Computed values

Task: estimate the DFT-r2SCAN result for a neutral Al vacancy (next to 6 Al and 4 Ir) in MoRu2Ir2Al4 in P3m1 (36-atom cell) (remark: doubtful: a label or description may not fit the structure that was computed).
Answer: density of states N(E) averaged over approximately EF ± 0.4 eV 0.619 states/eV per atom

Task: estimate the DFT (LDA) result for a P-on-O substitution (P_O) (3-fold site) in orthorhombic SrCuO₂ (P doping level: 6.25%).
Answer: density of states N(E) averaged over approximately EF ± 0.4 eV 0.234 states/eV per atom